First-principles data

PET-OMat-S (machine-learned potential) predicts that Y2Rh2In (space group Immm) has a minimum optical phonon frequency ω_min at the Γ point (imaginary modes negative) of 84.61 cm^-1.

mBJ gives MgMnCu₄Si₂S₈ (space group Pm) a maximum local spin moment of 4.265 μ_B.

N12 predicts that Ba₂Ag₂S₂Se (space group C2/m) (+1.5% biaxial strain in the (001) plane) has a volume per atom of 29 Å^3/atom.

r2SCAN+D3(BJ)-ATM predicts that ordered Si₀.₅Ge₀.₅O₂ (space group P1) has a calculated band gap of 5.2 eV.

HSE06 predicts that ordered Cd₀.₆Zn₀.₄Se₀.₄S₀.₄Te₀.₂ (space group Imm2) has a mean interatomic distance between sulfur and its 4 nearest neighbouring atoms of 2.509 angstrom.

HISS gives ZnIn₃AsSe₄ (space group P1) a volume per atom of 28 Å^3/atom.

PBEsol gives Ba₂AsI (space group R3̄m) a compression modulus of 27 GPa.

PBEsol gives chalcopyrite MgGeP₂ (-1% biaxial strain in the (100) plane) a volume per atom of 22 Å^3/atom.